Compound, Space group, Functional, Volume [Å³ per atom]
Rb2ZrBr6, Fm-3m, DFT (PBEsol), 33.2